First-principles data

crystal & symmetry & case & method & result \\
\hline
ZnNbSc2 & P4/mmm & - & HISS & density of states within about 0.2 eV of the Fermi level 0.526 states/eV per atom; mean Fermi velocity 4.356 10⁵ m/s \\
Zn3Hg2SSe4 & R3m & (11-20) in-plane biaxial strain of +1.2% & PET-OMAD-S (machine-learned potential) & lowest optical phonon at the zone centre (negative if imaginary) 19.23 cm⁻¹ \\